At the r²SCAN level, Y3RuO6 (R-3, rhombohedral) shows an average QTAIM charge of Y of 2.20 e, an average QTAIM charge of Ru of 1.42 e and an average QTAIM charge of O of -1.34 e.
At the r²SCAN level, Sr3Ag8Zn3 (C2/m, monoclinic) shows an average QTAIM charge of Sr of 1.38 e, an average QTAIM charge of Ag of -0.50 e and an average QTAIM charge of Zn of -0.05 e.
At the r²SCAN level, La2Pd2Zn (P4/mbm, tetragonal) shows an average QTAIM charge of La of 1.41 e, an average QTAIM charge of Pd of -1.17 e and an average QTAIM charge of Zn of -0.48 e.
According to r²SCAN, GdNiGe2 (Cmcm, orthorhombic) has an average QTAIM charge of Gd of 1.58 e, an average QTAIM charge of Ni of -0.55 e and an average QTAIM charge of Ge of -0.52 e.
At the r²SCAN level, RhAg7 (Fm-3m) shows an average QTAIM charge of Rh of -0.26 e and an average QTAIM charge of Ag of 0.04 e.
At the r²SCAN level, LaRh2GeSi (I4mm, tetragonal) shows an average QTAIM charge of La of 1.57 e, an average QTAIM charge of Rh of -0.83 e, an average QTAIM charge of Ge of -0.23 e and an average QTAIM charge of Si of 0.31 e.
At the r²SCAN level, RaAg2GeS4 (I-42m, tetragonal) shows an average QTAIM charge of Ag of 0.40 e, an average QTAIM charge of Ra of 1.56 e, an average QTAIM charge of Ge of 1.44 e and an average QTAIM charge of S of -0.95 e.
According to r²SCAN, NaMo3Se3 (P63/m, hexagonal) has an average QTAIM charge of Na of 0.89 e, an average QTAIM charge of Mo of 0.64 e and an average QTAIM charge of Se of -0.93 e.
At the r²SCAN level, ScIrPdGa (F-43m, cubic) shows an average QTAIM charge of Sc of 1.62 e, an average QTAIM charge of Ir of -1.42 e, an average QTAIM charge of Pd of -0.67 e and an average QTAIM charge of Ga of 0.47 e.
According to r²SCAN, Zr2TeSe (P4mm, tetragonal) has an average QTAIM charge of Zr of 1.16 e, an average QTAIM charge of Te of -1.06 e and an average QTAIM charge of Se of -1.26 e.
At the r2SCAN+rVV10 level, Y3SbTe2 (Immm, orthorhombic) shows an average QTAIM charge of Y of 1.67 e, an average QTAIM charge of Sb of -1.93 e and an average QTAIM charge of Te of -1.54 e.
According to r²SCAN, HfPd5In4 (P4/mmm) has an average QTAIM charge of Hf of 1.77 e, an average QTAIM charge of Pd of -0.79 e and an average QTAIM charge of In of 0.55 e.
At the r²SCAN level, Sr2Ir3ZnGa4 (P-4m2, tetragonal) shows an average QTAIM charge of Sr of 1.40 e, an average QTAIM charge of Ir of -1.36 e, an average QTAIM charge of Zn of 0.06 e and an average QTAIM charge of Ga of 0.31 e.
At the r2SCAN+rVV10 level, BaPd2Sb2 (I4/mmm, tetragonal) shows an average QTAIM charge of Ba of 1.29 e, an average QTAIM charge of Pd of -0.52 e and an average QTAIM charge of Sb of -0.12 e.
At the r²SCAN level, AuGaO2 (P63/mmc, hexagonal) shows an average QTAIM charge of Au of 0.44 e, an average QTAIM charge of Ga of 1.99 e and an average QTAIM charge of O of -1.22 e.
According to r²SCAN, KLuSiS4 (P21, monoclinic) has an average QTAIM charge of K of 0.86 e, an average QTAIM charge of Lu of 2.03 e, an average QTAIM charge of Si of 2.72 e and an average QTAIM charge of S of -1.40 e.
At the r²SCAN level, MoTe2O7 (P21/c, monoclinic) shows an average QTAIM charge of Mo of 2.78 e, an average QTAIM charge of Te of 2.50 e and an average QTAIM charge of O of -1.11 e.
According to r²SCAN, Pd3InO6 (Cmmm, orthorhombic) has an average QTAIM charge of Pd of 1.24 e, an average QTAIM charge of In of 1.95 e and an average QTAIM charge of O of -0.94 e.
At the r²SCAN level, TiFeRh6 (P4/mmm) shows an average QTAIM charge of Ti of 1.56 e, an average QTAIM charge of Fe of 0.78 e and an average QTAIM charge of Rh of -0.39 e.
At the r2SCAN+rVV10 level, HgNpO2(TeO3)2 (C2/m, monoclinic) shows an average QTAIM charge of Hg of 1.13 e, an average QTAIM charge of Np of 2.88 e, an average QTAIM charge of Te of 2.42 e and an average QTAIM charge of O of -1.11 e.
According to r²SCAN, W2Mo (I4/mmm) has an average QTAIM charge of W of -0.05 e and an average QTAIM charge of Mo of 0.09 e.
According to r²SCAN, In2WO6 (P212121, orthorhombic) has an average QTAIM charge of In of 2.05 e, an average QTAIM charge of W of 3.17 e and an average QTAIM charge of O of -1.21 e.
According to r²SCAN, Ac2(CN2)S2 (C2/m, monoclinic) has an average QTAIM charge of Ac of 2.18 e, an average QTAIM charge of C of 1.73 e, an average QTAIM charge of N of -1.66 e and an average QTAIM charge of S of -1.38 e.
According to r2SCAN+rVV10, CsInNbCl6 (C2/c, monoclinic) has an average QTAIM charge of Cs of 0.88 e, an average QTAIM charge of In of 0.80 e, an average QTAIM charge of Nb of 2.19 e and an average QTAIM charge of Cl of -0.65 e.
At the r2SCAN+rVV10 level, Cs4Ag2BiSb (Amm2) shows an average QTAIM charge of Cs of 0.69 e, an average QTAIM charge of Ag of -0.34 e, an average QTAIM charge of Bi of -1.01 e and an average QTAIM charge of Sb of -1.05 e.
According to r²SCAN, Pd6SbAs2 (C2/m, monoclinic) has an average QTAIM charge of Pd of -0.15 e, an average QTAIM charge of Sb of 0.58 e and an average QTAIM charge of As of 0.16 e.
According to r²SCAN, La3Rh4Ga4 (I-43m, cubic) has an average QTAIM charge of La of 1.44 e, an average QTAIM charge of Rh of -0.98 e and an average QTAIM charge of Ga of -0.10 e.
According to r²SCAN, CaNi2Sb2 (P4/nmm) has an average QTAIM charge of Ca of 1.42 e, an average QTAIM charge of Ni of -0.39 e and an average QTAIM charge of Sb of -0.33 e.
At the r²SCAN level, CaYCo (C2/m, monoclinic) shows an average QTAIM charge of Ca of 1.11 e, an average QTAIM charge of Y of 0.64 e and an average QTAIM charge of Co of -1.75 e.
According to r²SCAN, BaRh2Sn (Pmmn, orthorhombic) has an average QTAIM charge of Ba of 1.25 e, an average QTAIM charge of Rh of -0.74 e and an average QTAIM charge of Sn of 0.23 e.
At the r²SCAN level, Ca2Pd3Bi (R-3m) shows an average QTAIM charge of Ca of 1.37 e, an average QTAIM charge of Pd of -0.80 e and an average QTAIM charge of Bi of -0.33 e.
At the r²SCAN level, NbS (Pnma, orthorhombic) shows an average QTAIM charge of Nb of 1.26 e and an average QTAIM charge of S of -1.26 e.